Q: What does HSE06 hybrid DFT give for the Oᵢ-Hf_In associate in bixbyite In₂O₃ (Ia3̄) (charge 0, spin 1/2, on the In site with 6 O at a mean 2.19 Å, about C1 symmetry, nucleus: In with 6 O at 2.10 to 2.23 Å, 2.1 Å from the atom with the most spin) (remark: this charge is never the stable one)?
A: The quadrupolar coupling constant CQ of ¹¹⁵In is 187 MHz, the ηQ is 0.34, the ∫(ρ↑ − ρ↓) dV over the atom's Voronoi cell is -0.006 electrons, the s-orbital spin population in the atom's PAW sphere is -0.003 electrons and the atomic p spin population ρp (PAW sphere) is -0.004 electrons.